DFT-r2SCAN run on CaYAsSe (R3m) finished: powder SHG coefficient = 18.4 pm/V, largest second-harmonic generation d coefficient for all-parallel polarisations = 27.7 pm/V, Miller's ratio = 0.048 pm/V
DFT-r2SCAN run on rhombohedral KCd(NO2)3 (R3) finished: powder SHG coefficient = 4.96 pm/V, largest second-harmonic generation d coefficient for all-parallel polarisations = 7.63 pm/V, Miller's ratio = 0.981 pm/V
DFT-r2SCAN run on tetragonal Rb2HgSnTe4 (I-42m) finished: powder SHG coefficient = 72.7 pm/V, largest second-harmonic generation d coefficient for all-parallel polarisations = 99.4 pm/V, Miller's ratio = 0.267 pm/V
DFT-r2SCAN run on tetragonal spinel lithium zinc niobate (P4_322) finished: powder SHG coefficient = 0.00 pm/V, largest second-harmonic generation d coefficient for all-parallel polarisations = 0.00 pm/V
DFT-r2SCAN run on BaZnF4 (Cmc21) finished: powder SHG coefficient = 0.05 pm/V, largest second-harmonic generation d coefficient for all-parallel polarisations = 0.08 pm/V, Miller's ratio = 0.019 pm/V
DFT-r2SCAN run on monoclinic ZnSnAsP (Cc) finished: powder SHG coefficient = 119 pm/V, largest second-harmonic generation d coefficient for all-parallel polarisations = 188 pm/V, Miller's ratio = 0.091 pm/V
DFT-r2SCAN run on Ca2Ga2O5 (Ima2) finished: powder SHG coefficient = 0.90 pm/V, largest second-harmonic generation d coefficient for all-parallel polarisations = 1.27 pm/V, Miller's ratio = 0.050 pm/V
DFT-r2SCAN run on monoclinic KNdGeS4 (P2_1) finished: powder SHG coefficient = 3.45 pm/V, largest second-harmonic generation d coefficient for all-parallel polarisations = 7.80 pm/V, Miller's ratio = 0.076 pm/V
DFT-r2SCAN run on Na3VO3S (R3c) finished: powder SHG coefficient = 3.98 pm/V, largest second-harmonic generation d coefficient for all-parallel polarisations = 5.59 pm/V, Miller's ratio = 0.413 pm/V
DFT-r2SCAN run on tetragonal barium tritelluride (P-42_1m) finished: powder SHG coefficient = 43.7 pm/V, largest second-harmonic generation d coefficient for all-parallel polarisations = 59.7 pm/V, Miller's ratio = 0.040 pm/V
DFT-r2SCAN run on trigonal CaMg2BiP (P3m1) finished: powder SHG coefficient = 29.9 pm/V, largest second-harmonic generation d coefficient for all-parallel polarisations = 39.7 pm/V, Miller's ratio = 0.061 pm/V
DFT-r2SCAN run on Ca4Al2(CO3)(OH)12·5H2O (P1) finished: powder SHG coefficient = 0.26 pm/V, largest second-harmonic generation d coefficient for all-parallel polarisations = 0.52 pm/V, Miller's ratio = 0.076 pm/V
DFT-r2SCAN run on 3R-ZrCl2 (R3m) finished: powder SHG coefficient = 131 pm/V, largest second-harmonic generation d coefficient for all-parallel polarisations = 189 pm/V, Miller's ratio = 0.270 pm/V